Computed values

Formula	Symmetry	Functional	Atomic volume [Å3/atom]
Zr-Cu-Ag-Sn compound Zr2Cu3AgSn4	C222, no. 21	PET-OMAD-S (machine-learned potential)	19.1